Calculated properties

Calculations on AlB2N3 (P-4m2, tetragonal) (+1.5% (001) biaxial strain) with OFR2 yield an energy relative to the unstrained cell of 5.828 meV/atom and a mean in-plane stress, positive in tension of 8.691 GPa.
With r2SCAN meta-GGA, we obtain for Be2SeTe (I-42d, tetragonal) (+2.25% (100) biaxial strain) an energy relative to the unstrained cell of 7.509 meV/atom and a mean in-plane stress, positive in tension of 2.613 GPa.
Calculations on YAlF6 (Fm-3m) (+3% biaxial strain in the (001) plane, other dimensions held) with BLYP yield an energy relative to the unstrained cell of 20.34 meV/atom and a mean in-plane stress, positive in tension of 6.102 GPa.
With DFT (PBEsol), we obtain for SrMgS2O8 (R-3, rhombohedral) (+3% (0001) biaxial strain) an energy relative to the unstrained cell of 7.805 meV/atom and a mean in-plane stress, positive in tension of 3.409 GPa.
Calculations on CsSbCl6 (R-3, rhombohedral) (+1.2% (0001) biaxial strain) with DFT-LDA yield an energy relative to the unstrained cell of 1.005 meV/atom and a mean in-plane stress, positive in tension of 0.482 GPa.
With PET-OMat-S (machine-learned potential), we obtain for Sn2Ge5Si (P3m1) (-3% uniaxial strain along [0001]) an energy relative to the unstrained cell of 8.434 meV/atom and a uniaxial stress, positive in tension of -3.416 GPa.
With r2SCAN meta-GGA, we obtain for Mg3Cd3Se2Te4 (P3m1, trigonal) ((0001) in-plane biaxial strain of +1%, no out-of-plane cell relaxation) an energy relative to the unstrained cell of 1.890 meV/atom and a mean in-plane stress, positive in tension of 0.924 GPa.
Calculations on TiSiC2 (P-4m2, tetragonal) (ε_[001] = -2%, uniaxial) with r2SCAN meta-GGA yield an energy relative to the unstrained cell of 3.339 meV/atom and a uniaxial stress, positive in tension of -4.382 GPa.
Calculations on wurtzite BP (+1.5% (10-10) biaxial strain) with r2SCAN meta-GGA yield an energy relative to the unstrained cell of 7.192 meV/atom and a mean in-plane stress, positive in tension of 6.598 GPa.
Calculations on MgCu2GeTe4 (I-42m, tetragonal) (+4.5% (001) biaxial strain) with r2SCAN meta-GGA yield an energy relative to the unstrained cell of 20.08 meV/atom and a mean in-plane stress, positive in tension of 2.419 GPa.
With PET-OMat-S (machine-learned potential), we obtain for Mg3SSe2 (Immm, orthorhombic) ((001) in-plane biaxial strain of +2%, no out-of-plane cell relaxation) an energy relative to the unstrained cell of 7.406 meV/atom and a mean in-plane stress, positive in tension of 2.904 GPa.
With r2SCAN meta-GGA, we obtain for tetragonal GeO2 (shear strain of +4.5% between the [001] and [100] directions) an energy relative to the unstrained cell of 9.381 meV/atom and a shear stress of 7.090 GPa.